Computed values

Crystal & Space group & System & Theory & Remark & Result \\
\hline
Y₂RhAl₄Ge₂ (100) surface & I4/mmm & 8.3 Å film & r²SCAN+SOC & - & computed band-gap energy 0.00 eV \\
YTeBr & Pmmn & - & LDA & doubtful: it includes the strain energy of another functional's geometry & E_form -1.74 eV atom⁻¹ \\
SrScSb & P4/nmm & titanium substitutional on scandium (Ti(Sc)), 1 in 8 & PBEsol & - & ΔE_sub 0.47 eV \\
Zr₃S₄Se₂ & P3̄m1 & vanadium substitutional on zirconium (next to 6 S), 16.7% V & LDA+U & doubtful: the moment doesn't fit the electron count, so bands are partly filled on this k-mesh & M_tot per cell 1.154 μB; largest local spin magnetic moment μ_spin 1.396 μB \\
Mg₈Au₃Bi₂ & Cmmm & - & r²SCAN & - & a-axis lattice constant 9.051 Å; b lattice parameter 14.60 Å; unit cell dimension c 4.529 Å; volumetric mass density 6.677 g/cm3; average nearest-neighbor distance ⟨dNN⟩ 2.815 Å; shortest interatomic distance 2.781 Å \\
Rb2AgNbSe4 & Fddd & (100) surface, 4.5 Å film & r²SCAN & doubtful: it includes the strain energy of another functional's geometry & γ_surf 0.93 J m-2 \\
WMo2O6 & P42/mnm & (100) surface, 7.4 Å film & PBEsol+DMFT & - & computed band-gap energy 0.00 eV \\
Ag₂BiAlS₄ & Pmn2₁ & - & PBEsol & - & E_form -0.46 eV atom⁻¹ \\
VNi₂Zn & P4/mmm & mercury substitutional on zinc (Hg(Zn)), 1 in 8 & PBEsol & - & ΔE_sub 1.21 eV \\
Ge2Bi2S5 & P-3m1 & sheet, 1 layer & rVV10 & - & ionization potential 6.13 eV \\
Sc₂BiSe (112̄0) surface & R3m & 7.8 Å film & r²SCAN & - & average nearest-neighbor distance ⟨dNN⟩ 2.702 Å; vertical distance between the film's topmost and bottommost nuclei 6.762 Å; shortest interatomic distance 2.584 Å \\
Sn₃GeS₄Se₄ & Pm & - & r²SCAN+D3(BJ) & - & mh* (harmonic average over directions) 0.514 mₑ \\